Simulation summary

Q: What does DFT (r2SCAN) give for intermetallic Ti6NiRh (I4/mmm, #139)?
A: The V_zz(Ni) is -2.34 ×10²¹ V/m², the nickel electric field gradient (EFG) asymmetry parameter is 0.00, the Ni quadrupolar coupling constant C_Q (absolute value) is 9.15 MHz, the highest zero-field quadrupole resonance frequency of the Ni nuclei is 4.58 MHz, the V_zz(Rh) is -5.65 ×10²¹ V/m² and the rhodium electric field gradient (EFG) asymmetry parameter is 0.00.

Q: What does DFT (r2SCAN) give for CaPd4Al3 (R-3m) (remark: metallic, and in good metals electrons carry most of the heat)?
A: The bulk-to-shear modulus ratio is 2.09, the speed of longitudinal sound waves is 4.60 km/s, the sound velocity v_T (shear mode) is 2.48 km/s, the Debye velocity is 2.77 km/s, the Debye characteristic temperature is 322 K and the lower limit of lattice thermal conductivity is 0.81 W m-1 K-1.

Q: What does r2SCAN+rVV10 shifted to the HSE06 gap give for PrTbNBr3 (C2/m, #12) (remark: 4f levels left out)?
A: The photon energy at which the direct absorption coefficient reaches 1 μm⁻¹ is 3.41 eV, the calculated optical absorption onset relative to E_g is 0.68 eV, the photon energy at which the direct absorption coefficient reaches 10 μm⁻¹ is 4.10 eV, the direct contribution to the absorption coefficient at 589 nm is 0.00 per μm and the theoretical maximum power conversion efficiency of a 0.5 μm thick solar cell from direct absorption is 1.2 %.

Q: What does DFT (r2SCAN) give for scandium hafnium niobium nitride (Sc3Hf2NbN6) (C2/m, #12)?
A: The V_zz(Hf) is -2.26 ×10²¹ V/m², the hafnium electric field gradient (EFG) asymmetry parameter is 0.11, the Hf quadrupolar coupling constant C_Q (absolute value) is 184 MHz, the highest zero-field quadrupole resonance frequency of the Hf nuclei is 39.5 MHz, the V_zz(Nb) is 0.83 ×10²¹ V/m² and the niobium electric field gradient (EFG) asymmetry parameter is 0.61.

Q: What does DFT (r2SCAN) give for Ba3Ag2Sn9 (Immm)?
A: The minimum Sn–Sn interatomic distance is 2.93 angstrom, the NN Ag–Sn separation is 2.95 angstrom and the NN Ba–Sn separation is 3.47 angstrom.

Q: What does DFT (r2SCAN) give for potassium ytterbium tungsten oxide (KYbW2O8) (C2/c, #15)?
A: The mean Bader atomic volume of potassium is 18.0 Å^3, the mean Bader atomic volume of ytterbium is 12.0 Å^3, the mean Bader atomic volume of tungsten is 9.1 Å^3 and the mean Bader atomic volume of oxygen is 13.3 Å^3.

Task: estimate the DFT (r2SCAN) result for intermetallic Fe2NiPt6 (Fmmm, #69).
Answer: bulk modulus 240 GPa

Q: What does DFT (r2SCAN) give for CsZn2HP2O8 (Cmce, #64)?
A: The conduction-band effective mass along a is 0.49 m0, the electron effective mass along the c axis is 0.50 m0 and the m_e*[010] is 0.60 m0.

Task: estimate the DFT (r2SCAN) result for magnesium palladium phosphide (MgPd6P) (R-3, #148).
Answer: V_zz(Mg) 0.50 ×10²¹ V/m², magnesium electric field gradient (EFG) asymmetry parameter 0.00, Mg quadrupolar coupling constant C_Q (absolute value) 2.42 MHz, highest zero-field quadrupole resonance frequency of the Mg nuclei 0.726 MHz, V_zz(P) -1.00 ×10²¹ V/m² and phosphorus electric field gradient (EFG) asymmetry parameter 0.00

Task: estimate the DFT (r2SCAN) result for sodium lutetium palladium oxide (NaLuPd6O8) (Pm-3, #200).
Answer: G 51.7 GPa, Young's modulus 142 GPa, Poisson ratio 0.37, density 8.46 g/cm^3, K 182 GPa and A_U 0.82

Task: estimate the r2SCAN+U+rVV10 result for CuMoTeO6 (P21212).
Answer: NN Mo–O separation 1.71 angstrom, NN Te–O separation 1.89 angstrom and NN Cu–O separation 1.94 angstrom

Task: estimate the DFT (r2SCAN) result for intermetallic Sc6RhPd5 (Cmmm, #65).
Answer: D(E_F) 0.59 per eV per atom